A neutral nickel monovacancy in thiospinel CoNi2S4 (Ni-rich) was studied in r2SCAN, where its E_f (unrelaxed) equals 3.12 eV and its change in total magnetic moment equals 1.8 μ_B.
A neutral antimony monovacancy in LaPdSb2 (space group P4/nmm) (2b site (0.75, 0.25, 0.5), under Sb-rich conditions) was studied in r2SCAN+rVV10, where its E_f (unrelaxed) equals 1.52 eV and its change in total magnetic moment equals 0.0 μ_B.
A neutral cadmium monovacancy in stannite-type CdCu2SnTe4 (Cd-rich) was studied in r2SCAN+rVV10, where its E_f (unrelaxed) equals 1.72 eV and its change in total magnetic moment equals 0.0 μ_B.
A neutral chromium monovacancy in Cr2Nb4Si5 (space group Ibam) (Cr-rich) was studied in r2SCAN, where its E_f (unrelaxed) equals 1.62 eV and its change in total magnetic moment equals 2.2 μ_B.
A neutral palladium monovacancy in Al3PdTi6 (space group P21/m) (Pd-rich) was studied in r2SCAN, where its E_f (unrelaxed) equals 3.06 eV and its change in total magnetic moment equals 1.3 μ_B.
Within r2SCAN+rVV10, a neutral Al vacancy in Ga4AlSb5 (space group R3m) (Al-rich) is found to have an E_f (unrelaxed) of 3.13 eV.
Within r2SCAN, a neutral carbon monovacancy in C2TaTi (space group R-3m) (C-rich) is found to have an E_f (unrelaxed) of 1.35 eV and a change in total magnetic moment of 0.0 μ_B.
A neutral phosphorus monovacancy in BaCoO8P2 (space group C2/m) (P-rich) was studied in r2SCAN+U, where its E_f (unrelaxed) equals 15.55 eV and its change in total magnetic moment equals 1 μ_B.
Within r2SCAN, a neutral germanium monovacancy in Ge8Pd21 (space group I41/a) (Wyckoff site 16f, x = 0.1, y = 0.05, z = 0.68, Ge-rich chemical potential) is found to have an E_f (unrelaxed) of 2.65 eV and a change in total magnetic moment of 0.0 μ_B.
A neutral nitrogen monovacancy in N6Zr5 (space group C2/m) (8j site at (0.24, 0.17, 0.24), N-rich conditions) was studied in r2SCAN, where its E_f (unrelaxed) equals 4.19 eV and its change in total magnetic moment equals 0.0 μ_B.
Within r2SCAN+rVV10, a neutral antimony monovacancy in ordered In0.2Al0.8Sb (space group Imm2) (2b site (0, 0.5, 0.22), under Sb-rich conditions) is found to have an E_f (unrelaxed) of 3.90 eV.
Within r2SCAN, a neutral hafnium monovacancy in Heusler Co2HfSn (space group Fm-3m) (Hf-rich) (remark: ends as Co on Hf's site beside a vacancy of Co) is found to have an E_f (unrelaxed) of 4.51 eV and a change in total magnetic moment of 2 μ_B.